First-principles data

| Crystal | Symmetry | Case | Functional | Remark | Result |
|---|---|---|---|---|---|
| Cd$_3$Zn$_3$TeS$_2$Se$_3$ | P31m, trigonal | - | DFT (LDA) | - | theoretical E$_{gap}$ 0.77 eV |
| SnGe$_2$Si$_2$ | Cm, monoclinic | Al$_{Si}$ defect (site 3 of 4), 1/12 substitution | DFT (PBE) | - | unit-cell edge length a 7.144 Å; b 4.128 Å; unit-cell edge length c 17.00 Å; mean dopant–neighbour distance over the 4 closest atoms 2.565 Å; relative change in volume per atom 0.055 % |
| (11$\bar{2}$0)-oriented AlBN$_2$ surface | P3m1, trigonal | t$_{film}$ = 5.7 Å | LAK | - | IP 5.29 eV |
| (010)-oriented TaNbAl$_6$ surface | C2/m, monoclinic | t$_{film}$ = 7.7 Å | DFT (PBE) | - | DOS within ~0.2 eV of E$_F$ 0.566 states/eV per atom |
| Td-tungsten(IV) telluride | - | two-dimensional crystal, number of layers: 1 | DFT (LDA) | - | DOS within ~0.2 eV of E$_F$ 0.165 states/eV per atom |
| skippenite (Bi$_2$Se$_2$Te) | R$\bar{3}$m, rhombohedral | two-dimensional crystal, number of layers: 1 | PBE+D3(BJ) | - | formation energy from the elements -0.24 eV/atom |
| SiGe$_5$C$_6$ | P31m, trigonal | - | DFT (PBEsol) | - | empirical-model Hv 24.00 GPa; longitudinal sound speed in the polycrystalline material 8.552 km/s; S-wave velocity of the polycrystalline material 5.363 km/s; elastic Debye temperature θ$_D$ 776.7 K |
| W$_2$MoCrN$_4$ | Cm, monoclinic | - | DFT (PBEsol) | - | unit-cell edge length a 7.399 Å; b 2.828 Å; unit-cell edge length c 7.388 Å |
| WSiC2 | P63mc | - | DFT (r2SCAN) | - | DOS within ~0.4 eV of E$_F$ 0.358 states/eV per atom |
| CdHgSeTe | P3m1, trigonal | Cl$_{Se}$ defect, 25% Cl-doped | DFT (PBEsol) | - | unit-cell edge length a 4.518 Å; unit-cell edge length c 7.308 Å; mean dopant–neighbour distance over the 4 closest atoms 2.914 Å; relative change in volume per atom 2.677 % |
| Fe$_2$CoAl | P4/mmm, tetragonal | - | DFT (PBEsol) | - | incompressibility 182 GPa |
| (11$\bar{2}$0)-oriented Al$_2$AsP surface | P3m1, trigonal | t$_{film}$ = 7.9 Å | DFT (PBE) | - | theoretical E$_{gap}$ 1.83 eV |
| indium monobromide | - | two-dimensional crystal | BLYP | - | IP 5.09 eV |
| (010)-oriented TlSbSn$_2$O$_6$ surface | Amm2, orthorhombic | t$_{film}$ = 5.8 Å | PET-OMat-S (machine-learned potential) | - | surface formation energy 0.28 J/m² |
| AlGa$_3$P$_2$As$_2$ | Pm, monoclinic | - | DFT (LDA) | - | volume 21.2 Å^3/atom |
| (100)-oriented In$_2$Ga$_3$N$_2$As$_3$ surface | Imm2, orthorhombic | t$_{film}$ = 5.8 Å | DFT (LDA) | - | theoretical E$_{gap}$ 0.00 eV |
| Bi$_3$Se$_4$ | R$\bar{3}$m, rhombohedral | - | PBE+D3(BJ) | - | DOS within ~0.2 eV of E$_F$ 0.393 states/eV per atom |
| (11$\bar{2}$0)-oriented TlBiSeTe surface | R3m, rhombohedral | t$_{film}$ = 8.7 Å | PBE+D3(BJ) | - | conduction band minimum below the vacuum level 3.69 eV |
| Mo2AsP | Pmc21 | (010) surface, 12.8 Å film | PET-OMat-S (machine-learned potential) | - | surface formation energy 2.06 J/m² |
| Li$_6$CoCl$_8$ | I4/mmm, tetragonal | Mg$_{Li}$ defect, 1/12 substitution | DFT (PBEsol) | - | unit-cell edge length a 7.153 Å; unit-cell edge length c 10.10 Å; mean dopant–neighbour distance over the 6 closest atoms 2.482 Å; relative change in volume per atom 0.384 % |
| InAl$_3$N$_4$ | Cm, monoclinic | neutral V$_{Al}$ defect (site 1 of 3), relative to the pure elements, supercell of 32 atoms | DFT (PBEsol) | - | E$_{form}$ 8.96 eV |
| (001)-oriented monoclinic magnesium wolframate surface | - | t$_{film}$ = 7.4 Å | DFT (PBEsol) | - | IP 6.92 eV |
| TaWSSe$_3$ | P3m1, trigonal | neutral Cu$_{i}$ defect, relative to the pure elements, supercell of 24 atoms | DFT (PBE) | doubtful: it includes the strain energy of another functional's geometry | E$_{form}$ 0.86 eV |
| Si$_5$Ge$_7$N$_{16}$ | P1, triclinic | neutral V$_{N}$ defect (site 16 of 16), 28 atoms per supercell | SCAN | - | theoretical highest occupied to lowest unoccupied eigenvalue gap 0.000 eV |
| Hf3S3Te2Se | - | sheet | revTPSS | doubtful: it includes the strain energy of another functional's geometry | ΔE$_{mix}$ vs. isostructural 2D HfSTe and 2D HfSSe 4.269 meV/atom |
| FeNi$_2$ | Pmmm, orthorhombic | - | DFT (PBEsol) | - | frequency of the lowest Γ-point optical mode (negative values denote imaginary frequencies) 108.2 1/cm |
| Hf4N3 | R3m | Zr substituting for Hf (site 2 of 4), 6.25% Zr | rev-vdW-DF2 | doubtful | DOS within ~0.4 eV of E$_F$ 0.422 states/eV per atom |
| (110)-oriented ZrCoBi surface | F$\bar{4}$3m, cubic | t$_{film}$ = 10.9 Å | DFT (PBEsol) | doubtful: the gap is so narrow that the bands may be crossed or inverted | theoretical smallest valence-to-conduction band gap at the same k-point 0.146 eV |
| SnGe$_4$Te$_5$ | Cm, monoclinic | - | HSEsol | doubtful: the step to a band edge, which was taken from another method's bands, may not hold here | theoretical E$_{gap}$ 0.47 eV |
| Cu | Fm-3m | (111) surface, 12.6 Å film | DFT (r2SCAN) | - | DOS within ~0.2 eV of E$_F$ 0.306 states/eV per atom |
| Hg4Te3S | P-43m | As substituting for Te, 1 in 12 | DFT (PBEsol) | - | unit-cell edge length a 6.328 Å; mean dopant–neighbour distance over the 4 closest atoms 2.570 Å; relative change in volume per atom -1.654 % |
| ScInSi$_2$O$_7$ | C2, monoclinic | - | DFT (PBEsol) | - | effective mass of electrons 0.53 m₀ |